| compound | symmetry | theory | result |
|---|---|---|---|
| BaNiC2 | P-6m2 | r²SCAN+rVV10 | density 3.62 g/cm³; cohesive energy 5.61 eV/atom; states at Fermi level 0.064 per eV per atom |
| Sr2RhTaO6 | I4/m | r²SCAN+rVV10 | density 7.43 g/cm³; energy above competing phases -41 meV/atom; cohesive energy 6.32 eV/atom |